Simulation summary

CSi (No. 216), interstitial sodium at the 90° Shockley partial with an silicon core, Burgers vector 1/6⟨112⟩, line along ⟨110⟩, glide plane (111), core structure: glide set, with the double-period reconstruction, one defect per 12.3 Å of line
functional: r2SCAN
remark: this method missed its lab check in Si
binding energy to the dislocation (positive = attractive) at a Fermi level 0.52 eV above the VBM: 3.21 eV
binding energy to the dislocation (positive = attractive) at a Fermi level 1.72 eV above the VBM: 3.21 eV